Computed values

ZnSiPBi (R3m), at 2 GPa | AM05 | volume 23.6 Å³/atom
rhombohedral gallium scandium oxide (GaScO3) (R3m) | MACE-MPA-0 (machine-learned potential) (remark: without LO-TO splitting) | top optical phonon 660 cm-1